crystal  symmetry  system  method  remark  atomic spin population (Voronoi partitioning) [electrons]
monoclinic HfO2  P21/c  Sr on Hf's site next to interstitial H, charge 0, spin 1/2, about C1 symmetry, nucleus: Hf with 7 O at 2.03 to 2.28 Å, 3.91 Å from the atom with the most spin  PBEsol on HSE06 geometries  this charge is never the stable one  0.008
monoclinic ZrO2  #14  carbon at the oxygen position adjacent to strontium at the zirconium position (C_O–Sr_Zr), charge -1, spin 1/2, on the O site with 3 Zr at a mean 2.09 Å, about C1 symmetry, nucleus: Zr with 7 O at 2.05 to 2.27 Å, 3.13 Å from the atom with the most spin  PBEsol on HSE06 geometries  -  0.015